{"compound": "zinc-blende GaP", "space_group": "F-43m", "system": "S migration by the vacancy mechanism, path: the lowest for long-range travel, on P's site, paired with a vacancy of P, charge -2", "method": "r2SCAN", "remark": "a rival form or path lies close; it may have changed its form; not checked against measurements", "migration barrier at -2% biaxial strain in the (001) plane in the most favourable orientation [eV]": 2.985}